Computed values

IrAl [P3m1], (0001)-plane biaxial strain: -1% by DFT-PBE => (0001) out-of-plane strain 0.635 %
Ti3C2Ge [P63/mmc], -0.8% biaxial strain in the (0001) plane by DFT-PBEsol => (0001) out-of-plane strain 0.471 %
Janus SnSSe [P3m1], -0.5% biaxial strain in the (0001) plane by PBE+D3(BJ) => (0001) out-of-plane strain 0.490 %
Cd2ZnSeTe2 [P3m1], -0.75% biaxial strain in the (0001) plane by DFT-PBEsol => (0001) out-of-plane strain 0.597 %
InGaAs2 [R-3m], +1.6% biaxial strain in the (0001) plane by DFT-PBE => (0001) out-of-plane strain -1.953 %
Cd2TiGeO6 [R3], (0001)-plane biaxial strain: +2% by DFT-PBE => (0001) out-of-plane strain -1.734 %
CSi3 [R3m], (0001)-plane biaxial strain: +2.4% by DFT-PBE => (0001) out-of-plane strain -1.177 %
K5CuSe3 [P-62m], (0001)-plane biaxial strain: +0.75% by DFT-PBEsol => (0001) out-of-plane strain -0.039 %
Cd2AsCl [P3m1], -2.4% biaxial strain in the (0001) plane by DFT-PBE => (0001) out-of-plane strain 2.457 %
Ga7AlN8 [P3m1], +2% biaxial strain in the (0001) plane by DFT-PBEsol => (0001) out-of-plane strain -0.966 %
Ga3P2As [P3m1], +1.6% biaxial strain in the (0001) plane by DFT-PBEsol => (0001) out-of-plane strain -0.713 %
SrCu4As2 [R-3m], (0001)-plane biaxial strain: -1% by DFT-r2SCAN => (0001) out-of-plane strain 0.687 %
Co2PdNi [R-3m], (0001)-plane biaxial strain: -2% by DFT-PBEsol => (0001) out-of-plane strain 1.360 %
MoVS4 [P-6m2], (0001)-plane biaxial strain: +1% by PBE+D3(BJ) => (0001) out-of-plane strain -0.350 %
Zr4SSe6Te [P3m1], (0001)-plane biaxial strain: +0.5% by PBE+D3(BJ) => (0001) out-of-plane strain -0.222 %
wurtzite gallium phosphide, (0001)-plane biaxial strain: -1.5% by DFT-r2SCAN => (0001) out-of-plane strain 0.537 %
Ti2TaWCo8 [R3m], (0001)-plane biaxial strain: +2% by DFT-PBE => (0001) out-of-plane strain -1.325 %
Rh3Si2 [P-3m1], (0001)-plane biaxial strain: -1% by DFT-r2SCAN => (0001) out-of-plane strain 1.314 %
wurtzite AlN [P63mc], +2% biaxial strain in the (0001) plane by DFT-PBE => (0001) out-of-plane strain -1.150 %
rhombohedral barium titanate, (0001)-plane biaxial strain: -1.2% by DFT-PBE => (0001) out-of-plane strain 0.371 %
Li2Fe3TeO8 [P6_3mc], (0001)-plane biaxial strain: +1.5% by DFT-PBE => (0001) out-of-plane strain -0.999 %
In5PAs2Sb2 [R3m], (0001)-plane biaxial strain: +2% by DFT-PBE => (0001) out-of-plane strain -1.133 %
Co2PtNi2 [R3m], (0001)-plane biaxial strain: -1.2% by DFT-PBEsol => (0001) out-of-plane strain 0.754 %
GaSc3O6 [R3], (0001)-plane biaxial strain: +2% by DFT-r2SCAN => (0001) out-of-plane strain -1.750 %